First-principles data

TiNi6Pb in P4/mmm | DFT-PBEsol | D(E) averaged from about 0.2 eV below to about 0.2 eV above E_F 0.431 states/eV per atom | Hill-averaged shear modulus G_H 85.20 GPa | E_Hill 222.2 GPa | elastic modulus C11 276.6 GPa | elastic modulus C12 148.6 GPa | elastic modulus C13 146.8 GPa
C₂H₄N₂S₂ in P2₁/c | rVV10 | cell volume per atom 12.1 Å³/atom